Within a mean-field microkinetic model on r2SCAN+rVV10//rev-vdW-DF2 (worse than guessing on published processes), the Co(Me-amd)2 + (CH3)2NNH2 thermal ALD process for Co on Co(0001) (doses: 10 Pa for 2 s then 100 Pa for 10 s, with 5 s purges, Me-amd: N,N'-dimethylacetamidinate) (remark: this model missed its lab check; the model has no sink for the precursor's carbon, so any that stays limits growth; the precursor may be bound too weakly, as this method favours another spin; saturation is unsure, as dense layers rebuild the surface; no growth of Co, with solid C favoured; that may be false, as this functional puts deposition too far uphill) is found to have a net areal density of Co atoms added per cycle at 100 °C of 0.0057 atoms/nm², a net areal density of Co atoms added per cycle at 200 °C of 0.00 atoms/nm², a net areal density of Co atoms added per cycle at 300 °C of 0.00 atoms/nm² and a net areal density of Co atoms added per cycle at 400 °C of 0.00 atoms/nm².